DFT results

[an estimate of Eu²⁺'s light (r2SCAN+U ΔSCF and a learned potential's force constants, scaled to measurement)] SrMgSi2O6 [C2/c, #15]: estimated energy of Eu²⁺'s 5d-4f emission = 2.69 eV
[r²SCAN] CeYN2 [R-3m, #166] (remark: the magnetic order is undecided): magnetic moment = 0.2 μB/atom
[r²SCAN] TiSi15C16 [P3m1], (10-10) surface: adsorption energy of whole CH4 in r2SCAN = -0.48 eV
[r²SCAN] (110) Nb3Re surface [Fm-3m, #225]: work function = 4.5 eV
[r²SCAN] LiPrSi2O6 [C2/c, #15]: shear modulus = 49 GPa, Young's modulus = 124 GPa
[r2SCAN+rVV10] Mg14SnTe16 [Cm, #8]: formation energy = -0.9 eV/atom
[vdW-DF-cx] Cs2La2GeTe2 [R-3m, #166]: density = 4.65 g/cm³, energy above competing phases = 166 meV/atom, states at Fermi level = 0.58 per eV per atom
[r2SCAN+D4] SbTe2 [C2/m, #12]: density = 5.81 g/cm³